{"compound": "NaSr2InI2Br4", "space_group": "P1", "system": "at 0.5 GPa", "method": "DFT (PBEsol)", "lowest zone-center optical phonon frequency (negative if imaginary) [cm^-1]": 29.34, "one-third of the trace of the high-frequency dielectric tensor": 3.657, "isotropically averaged refractive index n(λ → ∞)": 1.912}
{"compound": "AgZnSH", "space_group": "No. 166", "method": "r2SCAN+D3(BJ)-ATM+SOC", "atomic volume [Å³/atom]": 15}
{"compound": "Pb4SSe2Te", "space_group": "R3m", "system": "+3% biaxial strain in the (11-20) plane", "method": "r2SCAN meta-GGA", "remark": "without LO-TO splitting", "highest-frequency Γ mode without LO–TO splitting [cm^-1]": 199}
{"compound": "cubic spinel Zn2GeO4", "space_group": "Fd-3m", "method": "r2SCAN+D3(BJ)-ATM", "theoretical energy band gap [eV]": 2.2, "measured": "Zn2GeO4 (willemite, R-3): band gap = 4.6 eV"}